Simulation summary

According to DFT-PBEsol, the band of the bend of OH bonded to Si (mixed with the Si-O stretch of OH bonded to Si; motion of the slab's own bonds; 3 modes per cell) at the reacting site before the step O-H* + Hf(OiPr)4 → O-Hf(OiPr)3* + iPrOH on α-cristobalite SiO2(101) with 4.9 single silanols per nm² (1.6 nm² cell) (remark: not checked against measurements; rough, from few k-points) has an infrared intensity (per cell, summed over both in-plane directions) of 330 km/mol.